Formula	Space group	System	Functional	Remark	Result
BiSbTe4	P-6m2	-	r2SCAN+D4	-	density of electronic states g(E) within roughly 0.2 eV on either side of the Fermi level 0.665 states/eV per atom
LaIrP	I41md	-1.5% (110) biaxial strain	r2SCAN	-	density of electronic states g(E) within roughly 0.2 eV on either side of the Fermi level 0.616 states/eV per atom; strain energy 6.613 meV/atom; mean biaxial stress (tension positive) -3.395 GPa
Ti2NbN3	P-3m1	+1.5% uniaxial strain along [0001], other dimensions held	PBE	-	density of electronic states g(E) within roughly 0.2 eV on either side of the Fermi level 0.460 states/eV per atom; strain energy 3.059 meV/atom; uniaxial tensile stress (negative in compression) 6.751 GPa
ThIr5	P6/mmm	-	r2SCAN+SOC	-	density of electronic states g(E) within roughly 0.2 eV on either side of the Fermi level 1.052 states/eV per atom
TiCr2Si6	C222	-	LDA	-	density of electronic states g(E) within roughly 0.2 eV on either side of the Fermi level 0.568 states/eV per atom
W3PtSi5	Imm2	in the unit cell of W3GeSi5	PBEsol	-	density of electronic states g(E) within roughly 0.2 eV on either side of the Fermi level 0.570 states/eV per atom
VTi3Si2Ge2	Pm	-1.2% (010) biaxial strain	r2SCAN	-	density of electronic states g(E) within roughly 0.2 eV on either side of the Fermi level 0.484 states/eV per atom; strain energy 3.678 meV/atom; mean biaxial stress (tension positive) -3.271 GPa
MnCo6Pt	P4/mmm	under biaxial strain of +1.5% in the (100) plane, other dimensions fixed	PBEsol	doubtful: the average over energy may be far from the value at the Fermi level itself, and can even change the other way	density of electronic states g(E) within roughly 0.2 eV on either side of the Fermi level 1.603 states/eV per atom; spin polarization P close to the Fermi level -21.42 %
IrCoGeSi	P21	uniaxially strained by +0.75% along [100]	PBE	doubtful	density of electronic states g(E) within roughly 0.2 eV on either side of the Fermi level 0.265 states/eV per atom
ordered Na0.5Li0.5AuGe	Imm2	-	PBEsol	-	density of electronic states g(E) within roughly 0.2 eV on either side of the Fermi level 0.261 states/eV per atom
Re2S3Se	-	sheet	PBE	-	density of electronic states g(E) within roughly 0.2 eV on either side of the Fermi level 0.251 states/eV per atom
PdPtSbSn	P3m1	in the unit cell of PdPtSbBi	LDA	-	density of electronic states g(E) within roughly 0.2 eV on either side of the Fermi level 0.459 states/eV per atom; mean magnitude of the group velocity on the Fermi surface 7.113 10⁵ m/s
PbGe	F-43m	-0.8% uniaxial strain along [111]	r2SCAN+rVV10	-	density of electronic states g(E) within roughly 0.2 eV on either side of the Fermi level 0.138 states/eV per atom; strain energy 0.493 meV/atom; uniaxial tensile stress (negative in compression) -0.605 GPa
Mo2SiN	P4/mmm	-	TPSS	-	density of electronic states g(E) within roughly 0.2 eV on either side of the Fermi level 0.933 states/eV per atom; mean magnitude of the group velocity on the Fermi surface 3.332 10⁵ m/s
PtAgPb	Imma	sheared by +1.5% between the [010] and [100] axes	LDA	-	density of electronic states g(E) within roughly 0.2 eV on either side of the Fermi level 0.645 states/eV per atom; strain energy 0.253 meV/atom; stress in shear 0.282 GPa
Sr2NbTiO6	P4/mmm	under biaxial strain of +4.5% in the (001) plane, other dimensions fixed	r2SCAN	-	density of electronic states g(E) within roughly 0.2 eV on either side of the Fermi level 0.243 states/eV per atom; strain energy 64.48 meV/atom; mean biaxial stress (tension positive) 16.09 GPa